DFT results

GaCs$_2$Cl$_5$ (I4mm) was studied in r2SCAN+D4 (remark: doubtful), where its hole mass (harmonic mean over directions) equals 2.721 m_e.

AlGaV2O8 (Cm) was studied in r2SCAN+rVV10 (remark: doubtful), where its hole mass (harmonic mean over directions) equals 2.442 m_e.

aluminum thiophosphate (I$\bar{4}$) was studied in TASK (remark: doubtful), where its hole mass (harmonic mean over directions) equals 1.104 m_e.

RbKH2I4 (I222) was studied in r2SCAN, where its hole mass (harmonic mean over directions) equals 0.842 m_e.

MgPb$_2$SSe$_2$ (Imm2) was studied in LDA, where its hole mass (harmonic mean over directions) equals 0.213 m_e.

CuScOS (P4/nmm) was studied in r2SCAN, where its hole mass (harmonic mean over directions) equals 0.851 m_e.

Li$_4$NaCsAsP (Pmm2) was studied in r2SCAN+rVV10 (remark: doubtful), where its hole mass (harmonic mean over directions) equals 0.490 m_e.

CaPb2SnTe4 (P2/m) was studied in r2SCAN (remark: doubtful), where its hole mass (harmonic mean over directions) equals 0.092 m_e.

MgMnSr$_2$O$_2$Se$_2$ (Cm) was studied in HSEsol, where its hole mass (harmonic mean over directions) equals 0.890 m_e and its largest spin moment on one atom equals 3.985 μB.

Within PBEsol, Ca2Zn2SeTe3 (Cm) is found to have a hole mass (harmonic mean over directions) of 0.656 m_e, a shear modulus (Hill average) of 15.62 GPa, a Young's modulus (Hill average) of 40.89 GPa, a Poisson's ratio (Hill average) of 0.309 and a longitudinal speed of sound in a polycrystal of 3.410 km/s.

Within HSE06, PdZrSr$_2$O$_6$ (Fm$\bar{3}$m) (remark: doubtful) is found to have a hole mass (harmonic mean over directions) of 2.205 m_e.

GaBNAs (P$\bar{6}$m2) was studied in r2SCAN+rVV10, where its hole mass (harmonic mean over directions) equals 0.191 m_e.